{"compound": "C hopping along C(for Si³⁺)-C(for O)-C(for Si⁴⁺) at a Si(111)/SiO2 interface, model A (across 40: Si-O-Si 159°)", "method": "PET-MAD (a learned potential)", "total-energy change for the migration step [eV]": 0.000, "migration energy [eV]": 3.80}
{"compound": "migration of phosphorus via Si⁰–Si³⁺–NH, with oxygen replaced by NH, in Si(110)/SiO2 interface model A (entry 43: d(Si–Si) = 2.37 Å, ∠Si–O–Si = 145°) at a strain of +1.5%", "method": "PET-MAD (a learned potential)", "total-energy change for the migration step [eV]": 1.46, "migration energy [eV]": 1.91}
{"compound": "Sb migrating along the Si³⁺–O–Si³⁺ bridge at the Si(001)/SiO2 interface (model B, site 6, ∠Si–O–Si = 137°)", "method": "PET-MAD (a learned potential)", "total-energy change for the migration step [eV]": 0.392, "migration energy [eV]": 0.444}
{"compound": "S migration along the Si⁰–Si²⁺–CH2 path (CH2 replacing O) at the Si(001)/SiO2 interface (model A, entry 10, Si–Si = 2.37 Å, Si–O–Si = 138°)", "method": "PET-MAD (a learned potential)", "total-energy change for the migration step [eV]": -0.0974, "migration energy [eV]": 2.45}